Simulation summary

NaCdAs in Pnma by r2SCAN → density 5.16 g/cm³, energy above competing phases -101 meV/atom, cohesive energy 2.18 eV/atom
Mn3Fe in Pmmm by G0W0@PBEsol → lifetime of electrons at 2 eV by G0W0 from PBEsol 2.5 fs, inelastic mean free path of electrons at 2 eV by G0W0 from PBEsol 0.6 nm, inelastic mean free path of electrons at 5 eV by G0W0 from PBEsol 0.9 nm, lifetime of holes at 2 eV by G0W0 from PBEsol 2.7 fs, inelastic mean free path of holes at 2 eV by G0W0 from PBEsol 0.5 nm, ratio of majority to minority electrons' paths at 2 eV by G0W0 from PBEsol 3.2
Ba7Ti2Nb4O21 in R-3m by HSE06 → calculated band gap 4.03 eV
Sc2AlTi2N3 in P63/mmc by r2SCAN → bulk modulus 181 GPa
Cu2ZnGeTe2S2 in C2 by r²SCAN+rVV10 → calculated band gap 0.42 eV
Al2(CN2)3 in R-3c by HSEsol → magnetic moment 0.00 μB/atom
LaPdSiH in P-6m2 by r2SCAN → formation energy -0.74 eV/atom
chalcopyrite MgSnAs2 in I-42d by HSE06 → calculated band gap 1.24 eV
SrY2S4 in Pnma by evGW0 from r²SCAN → least direct gap by evGW0 3.58 eV [experiment: band gap = 3.1 eV (orthorhombic)]
Ba5Y8Mn4O21 in I4/m by r²SCAN+U → density 5.86 g/cm³, energy above competing phases -1 meV/atom
LiLaF4 in I41/a by Boltzmann equation in the hybrid HSE06 → share of the lattice thermal conductivity that is tunnelling between modes at 300 K by the Boltzmann equation in HSE06 11.00 %, ratio of the best direction's lattice thermal conductivity to the worst's at 300 K by the Boltzmann equation in HSE06 1.28, lattice thermal conductivity in its worst direction at 300 K by the Boltzmann equation in HSE06 3.05 W/(m K), mean width of the phonons, as a share of their frequency, at 300 K by the Boltzmann equation in HSE06 2.90 %, mean lattice thermal conductivity in HSE06 at 300 K 3.33 W/(m K)
SrCd3O4 in Cmmm by r²SCAN0 → formation energy -1.64 eV/atom